Compound & System & Method & Remark & Result \\
\hline
one H2 molecule on free-standing graphene with a six-atom hole (one ring) whose 6 rim atoms are replaced by N & at the transition state for passing through & r²SCAN+rVV10 & the molecule can also react with the sheet; within the noise & harmonic wavenumber of the guest with the sheet held still (5th highest mode, negative if imaginary) -95 cm-1 \\
one CH4 molecule on free-standing monolayer h-BN with a ten-atom hole (two fused rings) whose 8 rim atoms each carry one H & transition state for passage through the defect, whose two faces differ after relaxation, one taken as the upper & r²SCAN+rVV10 & within the noise & adsorbate harmonic frequency with the sheet frozen (14th highest mode) 77 cm-1 \\